First-principles data

[vdW-DF] S4Se4Sn3Zr (space group No. 164), on the lattice of Sn3GeS4Se4: mh* (harmonic average over directions) = 0.625 m₀
[rVV10] ScGe2SbSe5 (space group P3m1) (remark: doubtful): mh* (harmonic average over directions) = 0.763 m₀
[LAK] BaC2CdO6 (space group No. 166): mh* (harmonic average over directions) = 2.063 m₀
[PBE+D4] cubic diamond (carbon), -1.5% biaxial strain in the (001) plane, other dimensions held: mh* (harmonic average over directions) = 0.339 m₀, strain-induced change in total energy = 9.800 meV/atom, mean in-plane stress (negative in compression) = -19.12 GPa; vs measured: C (diamond, Fd-3m): hole mass = 1.1 m_e (single crystal, effective mass from Hall data, natural p-type, Hall measurements)
[AM05] Li2NbO6Ta (space group No. 146), +1.6% biaxial strain in the (0001) plane: mh* (harmonic average over directions) = 2.097 m₀, strain-induced change in total energy = 3.503 meV/atom, mean in-plane stress (negative in compression) = 3.245 GPa
[GGA-PBE] GeN4SnZn2 (space group No. 7): mh* (harmonic average over directions) = 0.286 m₀, GH = 77.74 GPa, Hill-averaged Young's modulus = 198.1 GPa
[revTPSS] lutetium niobate (space group No. 115): mh* (harmonic average over directions) = 1.237 m₀
[r²SCAN] CdGeO7SiSn (space group No. 1), +2.4% uniaxial strain along [010] (remark: doubtful): mh* (harmonic average over directions) = 2.575 m₀
[GGA-PBEsol] B2S2Te (space group No. 109), at 4.5 GPa: mh* (harmonic average over directions) = 0.406 m₀
[LAK] SSeZn2 (space group No. 156), +2.25% biaxial strain in the (0001) plane: mh* (harmonic average over directions) = 0.427 m₀, strain-induced change in total energy = 10.03 meV/atom, mean in-plane stress (negative in compression) = 3.064 GPa
[GGA-PBEsol] Ge2SiC3 (space group P3m1): mh* (harmonic average over directions) = 0.415 m₀
[GGA-PBEsol] BiLi2NbO6 (space group No. 225), on the lattice of Li2TaNbO6 (remark: doubtful): mh* (harmonic average over directions) = 1.473 m₀
[optB88-vdW] hafnia (space group No. 12) (remark: doubtful): mh* (harmonic average over directions) = 3.734 m₀
[rev-vdW-DF2] LiNaNb2O6 (space group No. 146), +2.4% biaxial strain in the (0001) plane (remark: doubtful): mh* (harmonic average over directions) = 3.390 m₀
[GGA-PBEsol] Ba2ZrPbO6 (space group Fm-3m) (remark: doubtful): mh* (harmonic average over directions) = 1.242 m₀
[GGA-PBEsol] GeMg2N4Si (space group No. 4): mh* (harmonic average over directions) = 1.592 m₀
[r²SCAN] Al2PSb (space group No. 156), -1% uniaxial strain along [11-20]: mh* (harmonic average over directions) = 0.284 m₀, strain-induced change in total energy = 0.830 meV/atom, applied uniaxial stress (σ > 0 for tension) = -1.083 GPa
[GGA-PBEsol] BiMnSbTe4, nanosheet: mh* (harmonic average over directions) = 0.304 m₀, largest atomic spin magnetic moment = 4.024 Bohr magnetons
[r²SCAN] PbFCl-type BaClF, at 3 GPa: mh* (harmonic average over directions) = 1.430 m₀
[r²SCAN] AlCu2GaO4 (space group No. 44), +1% biaxial strain in the (001) plane (remark: doubtful): mh* (harmonic average over directions) = 6.935 m₀
[r²SCAN] InGa2Al3N6 (space group Cm), -0.5% uniaxial strain along [001]: mh* (harmonic average over directions) = 0.775 m₀, strain-induced change in total energy = 0.330 meV/atom, applied uniaxial stress (σ > 0 for tension) = -1.648 GPa
[GGA-PBEsol] Ca2NbO6Sc (space group No. 25) (remark: doubtful): mh* (harmonic average over directions) = 1.562 m₀
[GGA-PBE] HfO6Sr2Ti (space group No. 25), -1.5% biaxial strain in the (010) plane: mh* (harmonic average over directions) = 1.321 m₀
[GGA-PBE] Al8As10GaIn (space group No. 8), +1% biaxial strain in the (100) plane: mh* (harmonic average over directions) = 0.189 m₀, strain-induced change in total energy = 2.086 meV/atom, mean in-plane stress (negative in compression) = 1.369 GPa
[GGA-PBEsol] AlGaN5Sc3 (space group No. 8): mh* (harmonic average over directions) = 0.459 m₀
[GGA-PBEsol] hafnium silicate (space group No. 3), +4.5% shear strain between [001] and [010] (remark: doubtful): mh* (harmonic average over directions) = 2.342 m₀
[r²SCAN] Cu2Na2O6Te (space group No. 12) (remark: doubtful): mh* (harmonic average over directions) = 3.614 m₀
[GFN1-xTB (tight binding)] Mo4SSe7 (space group No. 156) (remark: doubtful: it relaxed to a cell whose proportions differ from the given one's by over 8%): mh* (harmonic average over directions) = 1.415 m₀
[LDA] Ca2HfZrO6 (space group P4/mmm) (remark: doubtful): mh* (harmonic average over directions) = 1.228 m₀
[GGA-PBE] HfO8Ti2Zr (space group No. 21) (remark: doubtful): mh* (harmonic average over directions) = 2.618 m₀
[LDA] GeN2OSi (space group No. 9), +1% biaxial strain in the (100) plane (remark: doubtful): mh* (harmonic average over directions) = 4.498 m₀
[GGA-PBEsol] Ga2LaO6Y (space group No. 123), at 6 GPa (remark: doubtful): mh* (harmonic average over directions) = 0.911 m₀